Computed values

Within r2SCAN molecular dynamics, the recoil ejection of MoCl from the surface of clean Mo(100) + 1.3 Cl/nm² (MoCl kicked as a unit along the outward surface normal, shared ligands included, bound by 9 Mo-Mo and 1 Cl-Mo bonds, Mo 2.11 Å below the topmost atom, 0.79 nm² supercell, T = 0 K, one 8.232 eV recoil trajectory) is found to have a rise of the MoCl (at 171.19 fs) of 3.51 Å, a rise of the MoCl (at 220.31 fs) of 4.00 Å and a rise of the MoCl (at 287.29 fs) of 4.52 Å.